First-principles data

| formula | symmetry | functional | remark | formation energy [eV/atom] |
|---|---|---|---|---|
| ordered TiSi0.25Ge0.75 | Cm, No. 8 | r2SCAN+rVV10 | - | -0.5 |
| Ru4CSi3 | R3 | rSCAN | - | -0.2 |
| Sn2NiAuAg4 | P-4m2, No. 115 | PET-OMat-S (machine-learned potential) | - | 0.0 |
| GaIn2P3 | I-4m2, No. 119 | rSCAN | doubtful: it includes the strain energy of another functional's geometry | -0.4 |